Computed values

compound, space group, functional, result
Ca1 N2 O1 W1, P1, r2SCAN, effective electron mass at 7° to the [110] direction 1.2 m₀; effective electron mass at 12° to the [1−10] direction 1.9 m₀; electron effective mass at 10° from the normal to the ab plane 8.9 m₀
Al8 O14 Si1, Pmc2₁, r2SCAN, a-axis electron effective mass 0.40 m₀; electron effective mass along b 0.60 m₀; m_e*[001] 1.4 m₀